Computed values

Compound	Space group	Case	Functional	Result
CdO	F-43m	(110) surface, 9.0 Å film	r²SCAN	IP 5.83 eV
GeS₄Sn	P2/m, No. 10	2D slab, 1 layer	PBE0@PBE	calculated band gap 2.47 eV
CHf₄N	Cmmm, No. 65	-	LDA	average DOS within approximately ±0.2 eV of the Fermi level 0.493 states/eV per atom
AgNa₃O₂	Ibam, No. 72	magnesium at the sodium position (Mg_Na) (site 2 of 2), 1 in 12	r²SCAN	a 5.470 angstrom; b 10.85 angstrom; unit-cell edge length c 5.855 angstrom; mean distance between the dopant and its 4 nearest neighbours 2.075 angstrom; relative change in volume per atom 0.301 %